RPBE predicts that Cl at the Cu(111)/TaN(0001) coincidence interface with Ta-terminated WC-type TaN (one solute atom per 0.66 nm², matched at 4:3 surface cells, rotated by 30°, TaN strained by -0.6% and -0.6%) (remark: the same calculation in r2SCAN missed its lab check; an idealized interface, with no sites tried inside the TaN; the conductor would break within itself first) has a Rice-Wang ΔW_sep per solute, solute retained on the cleaved Cu surface (< 0 embrittling) of -2.89 eV. RPBE predicts that S at the Σ5 symmetric tilt grain boundary on the (210) plane with [001] tilt axis in fcc Cu (one solute atom per 0.86 nm²) (remark: only its sign in r2SCAN was checked against measurements) has a Δ(2γ_int) per solute atom in the Rice-Wang model, solute at its most stable site on either fracture surface (negative = embrittling) of -1.25 eV. r2SCAN meta-GGA predicts that C at the bcc Mo Σ5 (210)[001] symmetric tilt GB (one solute atom per 0.89 nm²) (remark: only its sign was checked against measurements) has a Δ(2γ_int) per solute atom in the Rice-Wang model, solute at its most stable site on either fracture surface (negative = embrittling) of -0.20 eV and a Δ(2γ_int), solute at its most stable site on either fracture surface of -0.04 J m⁻². r2SCAN meta-GGA predicts that Al replacing Si at the Σ11 (113)[11̄0] STGB in fluorite-structure CoSi₂ (one solute atom per 0.94 nm²) (remark: not checked against measurements; the host has moments that may be an artifact; the fracture surfaces are metastable) has an effect of solute on work of separation, per solute atom, Rice-Wang (positive = cohesion-enhancing, negative = embrittling), without solute rearrangement to other surface sites of 0.39 eV, a ΔW_sep per unit area, no solute redistribution after cleavage of 0.07 J m⁻² and a free surface segregation energy E_seg (bulk CoSi₂ substitutional reference, solute not moved from its as-cleaved site, exothermic negative) of -0.25 eV.